- KHBr2 (space group P63/mmc), (11-20) surface, 12.8 Å film: DFT-HSE06 electron affinity (EA) 1.59 eV
- ordered Sn$_{0.4}$Ge$_{0.6}$Se$_{0.4}$Te$_{0.6}$(11-20) surface (space group No. 160), thickness t = 6.3 Å: DFT-r2SCAN electron affinity (EA) 4.22 eV
- BaSrMgAs$_{2}$(010) surface (space group No. 36), thickness t = 17.3 Å: HISS+SOC electron affinity (EA) 1.51 eV
- In4GaAs5 (space group I-4), (100) surface, 19.0 Å film: WC electron affinity (EA) 3.78 eV
- Ca2RuH6 (space group Fm-3m), (111) surface, 12.3 Å film: HSE12s electron affinity (EA) 0.84 eV
- BaNiF$_{6}$(11-20) surface (space group No. 166), thickness t = 7.3 Å: DFT-r2SCAN electron affinity (EA) 6.90 eV
- ordered PbS$_{0.5}$Se$_{0.25}$Te$_{0.25}$(10-10) surface (space group No. 166), thickness t = 5.0 Å: SOGGA electron affinity (EA) 3.91 eV
- Cs2TeI4 (space group I4/mmm), (101) surface, 6.4 Å film: r2SCAN+D3(BJ)-ATM electron affinity (EA) 3.22 eV
- WTe$_{2}$, 2D sheet: DFT (LDA) electron affinity (EA) 4.02 eV
- chalcopyrite CdSnSb$_{2}$(110) surface, thickness t = 18.4 Å: SCAN+rVV10 electron affinity (EA) 4.51 eV
- CaS$_{2}$O$_{6}$ (space group No. 146), 2D sheet, 2L: DFT-r2SCAN electron affinity (EA) 2.10 eV
- ordered Cd$_{0.2}$Zn$_{0.8}$S$_{0.8}$Se$_{0.2}$(100) surface (space group No. 119), thickness t = 3.9 Å: HISS electron affinity (EA) 3.01 eV
- Cu$_{2}$SiS$_{3}$(100) surface (space group No. 36), thickness t = 16.2 Å: DFT (LDA) electron affinity (EA) 3.79 eV
- hexagonal LaBr3 (space group P63/m), (0001) surface, 6.7 Å film: sX-LDA electron affinity (EA) 3.36 eV
- YSiTe$_{3}$ (space group No. 162), 2D sheet, 2L: r2SCAN+rVV10 electron affinity (EA) 4.72 eV
- ScTe$_{4}$, (100)-oriented slab, thickness of about 13 Å, with substitution of the outermost Te by Se: DFT-r2SCAN electron affinity (EA) 5.31 eV